First-principles data

r²SCAN+rVV10 predicts that BrMnS$_{2}$Sb (C2/m) has a density of 4.67 g/cm³, an energy above competing phases of -28 meV/atom and a cohesive energy of 3.56 eV/atom.

r²SCAN+rVV10 predicts that AlNTi$_{3}$ (Pm$\bar{3}$m) has a formation energy of -1.06 eV per atom.